{"compound": "Ir1 Os1 P7 Si1 (101) surface", "space_group": "P2_1", "method": "r2SCAN", "surface energy [J/m2]": 1.6}
{"compound": "KBa2Pt8", "space_group": "P3m1", "system": "(10-12) surface", "method": "r2SCAN", "surface energy [J/m2]": 1.0}
{"compound": "As1 P1 Ru1 (010) surface", "space_group": "P2_1/c", "method": "r2SCAN", "surface energy [J/m2]": 1.6}
{"compound": "Bi4 Rh4 Sb3 Sn1 (100) surface", "space_group": "P1", "method": "r2SCAN+rVV10", "surface energy [J/m2]": 1.0}
{"compound": "As2 Ca3 O8 (001) surface", "space_group": "C2/c", "method": "r2SCAN", "surface energy [J/m2]": 0.8}
{"compound": "Pt1 Rh1 Sb1 Te3 (010) surface", "space_group": "P2_1", "method": "r2SCAN+rVV10", "surface energy [J/m2]": 0.7}
{"compound": "Mg1 N1 O1 Se3 Y3 (20-3) surface", "space_group": "P2_1/m", "method": "r2SCAN+rVV10", "surface energy [J/m2]": 0.9}
{"compound": "Zn2GeSiAs4", "space_group": "I-4", "system": "(102) surface", "method": "r2SCAN", "surface energy [J/m2]": 0.8}
{"compound": "LiInI2", "space_group": "I-42d", "system": "(310) surface", "method": "r2SCAN+rVV10", "remark": "perhaps lowered by a distortion", "surface energy [J/m2]": 0.2}
{"compound": "C11 In1 K19 N22 Sn1 (1-20) surface", "space_group": "P1", "method": "r2SCAN+rVV10", "surface energy [J/m2]": 0.4}
{"compound": "Ag2 Br2 Cu1 Se1 (051) surface", "space_group": "Imm2", "method": "r2SCAN", "surface energy [J/m2]": 0.2}
{"compound": "Cd7 Hg8 O16 Pd1 (001) surface", "space_group": "P2_1/c", "method": "r2SCAN", "surface energy [J/m2]": 0.4}
{"compound": "La3TaSe3S4", "space_group": "P63", "system": "(11-20) surface", "method": "r2SCAN", "surface energy [J/m2]": 0.6}
{"compound": "In1 K1 La2 O5 (110) surface", "space_group": "I4/mcm", "method": "r2SCAN", "surface energy [J/m2]": 0.9}
{"compound": "Lu2C", "space_group": "P-3m1", "system": "(01-12) surface", "method": "r2SCAN", "surface energy [J/m2]": 1.1}
{"compound": "Mg3 Sc1 (331) surface", "space_group": "I-43m", "method": "r2SCAN", "surface energy [J/m2]": 0.9}
{"compound": "Cu1 O9 Sr5 (001) surface", "space_group": "P2/m", "method": "r2SCAN+U+rVV10", "surface energy [J/m2]": 0.5}
{"compound": "Ir1 P1 Rh1 (210) surface", "space_group": "Pnma", "method": "r2SCAN", "surface energy [J/m2]": 1.5}
{"compound": "Ag2 Cd1 Se4 Sn1 (103) surface", "space_group": "I-4", "method": "r2SCAN+rVV10", "remark": "perhaps lowered by a distortion", "surface energy [J/m2]": 0.5}
{"compound": "As4 Cu1 Fe3 Sr2 (113) surface", "space_group": "P4_2/mcm", "method": "r2SCAN", "surface energy [J/m2]": 0.7}
{"compound": "Tl2Ti5O11", "space_group": "P21/m", "system": "(100) surface", "method": "r2SCAN+U", "surface energy [J/m2]": 0.0}
{"compound": "Ir7 Re1 (110) surface", "space_group": "Fm-3m", "method": "r2SCAN", "surface energy [J/m2]": 3.1}
{"compound": "Hf3 O8 Si1 (111) surface", "space_group": "P-43m", "method": "r2SCAN+rVV10", "surface energy [J/m2]": 1.7}
{"compound": "B1 Fe3 Mn3 P1 Si1 (10-10) surface", "space_group": "P-6", "method": "r2SCAN", "surface energy [J/m2]": 2.1}